Simulation summary

Within LAK on r2SCAN geometries, an O atom (bonded to 2 In and 1 Zn; to 3 In and 1 Zn without the defect; 2.65 Å from the defect) at an O vacancy (charge +2; the missing O was bonded to 3 In and 1 Zn; nearest metals In at 2.4 Å, In at 2.6 Å, Zn at 2.6 Å, In at 2.7 Å and In at 3.3 Å) in amorphous multicomponent oxide with In, Ga and Zn cations in a mole ratio of 4:1:1 (remark: such values missed their lab check; a learned potential made the glass) is found to have a C_Q(¹⁷O) of 3.75 MHz.
Within PBEsol on rescaled r2SCAN geometries, an unsupported nanowire of diameter 0.6 nm with its axis along [100], made of cobalt disilicide [Fm-3m] (longitudinal transport at 300 K, one 12-atom Co4Si8 unit per period) (remark: not checked against measurements; partly reconstructed from the ideal cut) is found to have a ballistic conductance of 1.29 G₀, a Sharvin conductance per unit cross section GSh/A of 0.353 ×10¹⁵ S/m², a ballistic G/A as a fraction of the bulk value of 0.438, a conductivity normalised by its bulk value at the same constant τ of 0.104 and a majority-spin fraction of the ballistic conductance of 45 %.
1/2[1-10](111) slip in Cu3Pd [Pm-3m] (interlayer distance across the slip plane: 2.12 Å) was studied in LDA on r2SCAN geometries (remark: not checked against measurements), where its γ_usf with in-plane atomic positions held fixed and relaxation along the plane normal equals 637 mJ/m² and its generalised stacking fault energy at complete slip, with relaxation restricted to the normal direction equals 45.3 mJ/m².
Within DD-r2SCAN, phosphorus diffusing interstitially in beta-silicon nitride [P63/m] (path: the lowest for long-range travel along one line, charge +1) (remark: a rival form or path lies close; not checked against measurements) is found to have a pressure derivative of the migration barrier, dE_m/dP of -0.1 Å^3, a ∂Em/∂ε_biax in the (001) plane, tensile strain positive of -22 meV/%, a (∂Em/∂ε)_min over orientations, uniaxial stress along [100], tension positive of -56 meV/% and a largest (most positive) strain coefficient of the migration energy among orientations, under uniaxial tension along [100] of 34 meV/%.
Within scalar-relativistic MP2, a single gas-phase pair of neutral S and Ar atoms (lowest-energy state found, zero impact parameter, as a function of c.m. collision energy) (remark: not checked against measurements) is found to have a closest-approach distance at 1 eV of 2.340 Å, a closest-approach distance at 3 eV of 1.772 Å, a closest-approach distance at 10 eV of 1.466 Å, a closest-approach distance at 30 eV of 1.221 Å, a closest-approach distance at 100 eV of 0.956 Å and a closest-approach distance at 300 eV of 0.685 Å.
The reaction Et2S2 → C2H5S* + C2H5S* (Et2S2 = diethyl disulfide) on bare Mo(110) (1.12 nm² cell, gas at 10 Pa) was studied in transition-state theory on optB88-vdW//r2SCAN+rVV10 (remark: r2SCAN+rVV10 missed its lab check on sticking probabilities; an upper limit; no saddle was found), where its log10 of the reaction probability at 250 °C equals 0.0.
Within r2SCAN+rVV10 with spin–orbit coupling, hydrogen atom replacing selenium in a free-standing 1T-HfSe2 monolayer (remark: a shallow level, mostly set by the cell's size; depends on the cell's size; such values missed their lab check) is found to have an E(+1/0) - E_VBM of 0.59 eV, an E_CBM - E(+1/0) of 0.19 eV and an absolute (+1/0) transition level (vacuum level = 0) of -5.12 eV.
Within r2SCAN+rVV10, Mo(CO)6 adsorbed on a full inhibitor layer of benzotriazole (bound by benzotriazole → C6H5N3*; 2.0 per nm²), less one molecule per cell, on clean W(110) surface (cell footprint 1.48 nm²) is found to have a d_min(O_molecule–W_surface) of 2.25 Å, a height of the precursor's Mo relative to the undisturbed layer's topmost non-H atom of 3.0 Å and a total Bader charge of the adsorbed molecule of -0.17 e.